Computed values

When BaSrAuO2I [C2/m] is calculated with r²SCAN, the mean electronic relative permittivity is 3.865 and the long-wavelength refractive index (mean over directions) is 1.966.
When BiTeF [P63mc] (-1% biaxial strain in the (0001) plane) is calculated with r2SCAN+D3(BJ)-ATM, the mean electronic relative permittivity is 8.030 and the long-wavelength refractive index (mean over directions) is 2.834.
We ran PBEsol on K3Na3SbAs2H3 [R3] (remark: doubtful) and found that its mean electronic relative permittivity is 5.826 and its long-wavelength refractive index (mean over directions) is 2.414.
We ran r2SCAN+D3(BJ)-ATM on ordered Mg0.5Zn0.5Se0.25Te0.75 [Cm] and found that its mean electronic relative permittivity is 6.043 and its long-wavelength refractive index (mean over directions) is 2.458.
When Rb2TaSCl5 [I4mm] is calculated with N12, the mean electronic relative permittivity is 3.120, the long-wavelength refractive index (mean over directions) is 1.766 and the birefringence (extraordinary less ordinary index) is 0.060.
We ran PBEsol on ordered Ba0.25Sr0.5Ca0.25Se [Cmmm] and found that its mean electronic relative permittivity is 5.589 and its long-wavelength refractive index (mean over directions) is 2.364.
We ran PBEsol on Hf3ZrO8 [P-43m] and found that its mean electronic relative permittivity is 5.319, its long-wavelength refractive index (mean over directions) is 2.306 and its birefringence (extraordinary less ordinary index) is 0.000.
When ordered Cs0.5Rb0.5KAuSb [Pm] is calculated with PBEsol (remark: doubtful), the mean electronic relative permittivity is 7.700 and the long-wavelength refractive index (mean over directions) is 2.775.
When Mg2Cd2Se3S [Pmm2] is calculated with r²SCAN, the mean electronic relative permittivity is 7.152 and the long-wavelength refractive index (mean over directions) is 2.674.
When Na3AgCl3Br [Pm-3m] is calculated with r2SCAN+D3(BJ)-ATM, the mean electronic relative permittivity is 3.020, the long-wavelength refractive index (mean over directions) is 1.738 and the birefringence (extraordinary less ordinary index) is 0.000.
When CsO4I [I41/amd] is calculated with SG4, the mean electronic relative permittivity is 2.540, the long-wavelength refractive index (mean over directions) is 1.594 and the birefringence (extraordinary less ordinary index) is 0.001.
When CsRbGeBr4 [I4mm] (biaxially strained by -1% in the (110) plane) is calculated with PBEsol (remark: doubtful), the mean electronic relative permittivity is 5.405 and the long-wavelength refractive index (mean over directions) is 2.325.
We ran PBEsol on LiSrSb [P4/nmm] (remark: doubtful) and found that its mean electronic relative permittivity is 11.62, its mean lattice thermal conductivity at 300 K is 5.913 W/(m K), its lattice thermal conductivity across the c axis at 300 K is 6.544 W/(m K), its lattice thermal conductivity along the c axis at 300 K is 4.652 W/(m K), its mean lattice thermal conductivity at 300 K with a single isotope of each element is 6.082 W/(m K) and its long-wavelength refractive index (mean over directions) is 3.408.
When ordered Mg0.4Cd0.4Zn0.2S [Cm] is calculated with r2SCAN+D3(BJ)-ATM, the mean electronic relative permittivity is 4.701 and the long-wavelength refractive index (mean over directions) is 2.168.
We ran r²SCAN on rock salt calcia and found that its mean electronic relative permittivity is 3.522, its long-wavelength refractive index (mean over directions) is 1.877 and its birefringence (extraordinary less ordinary index) is 0.000. In the lab, it shows an electronic permittivity of 3.28 (square of refractive index) and a refractive index of 1.82.
When Na2LiAg3C6 [R32] (+0.75% uniaxial strain along [11-20]) is calculated with r2SCAN+D3(BJ)-ATM, the mean electronic relative permittivity is 3.572 and the long-wavelength refractive index (mean over directions) is 1.890.